SrMg2Ag4 (space group I4/mmm) (+3% uniaxial strain along [110]) was studied in LDA (remark: doubtful), where its density of electronic states g(E) within roughly 0.2 eV on either side of the Fermi level equals 0.338 states/eV per atom. Within r²SCAN, Ti2W3O12 (space group Pbcn) is found to have a mass density of 4.735 g/cm^3, a mean nearest-neighbour distance of 1.801 Å, a unit-cell parameter a of 13.14 Å, a lattice parameter b of 9.427 Å, a unit-cell edge length c of 9.501 Å and an avg. NN distance at the Ti site (6 neighbors) of 2.000 Å. CrRhPd6 (space group P4/mmm) was studied in PET-OMat-S (machine-learned potential) (remark: not the ground state; without LO-TO splitting), where its highest-frequency Γ mode without LO–TO splitting equals 214 cm⁻¹. Within LDA, Sr2Pd3CuBi4 (space group P-4m2, #115) (remark: doubtful: it includes the strain energy of another functional's geometry) is found to have a heat of formation of -0.5 eV atom⁻¹.